formula, symmetry, system, functional, remark, result
PtNiGe2 (platinum nickel germanide), "P21/m, #11", "(010)-oriented surface, film thickness 7.2 Å", DFT-PBE, -, density of states within about 0.2 eV of the Fermi level 0.502 states/eV per atom
Co-Cu-Al compound CoCuAl3, "P3m1, #156", -, optB86b-vdW, doubtful: it includes the strain energy of another functional's geometry, formation energy -0.41 eV per atom
Ga4Se3S, P3m1, -, DFT-HSE06, -, calculated widest gap near the Fermi level 1.787 eV; calculated gap between filled and empty levels 1.787 eV
InGaN2 (indium gallium nitride), -, "slab cut parallel to the (11-20) plane, about 8 Å thick, orientation given in the ordered crystal's axes, with yttrium in place of the outermost indium", DFT-PBE, -, electron affinity 2.38 eV